Computed values

orthorhombic BaTiO3 (space group Amm2), +2% biaxial strain in the (010) plane, other dimensions held by GW (G0W0 from PBE) -> calculated band gap 3.85 eV; vs experiment: unstrained BaTiO3 (tetragonal perovskite): band gap 3.2 eV (approximate value)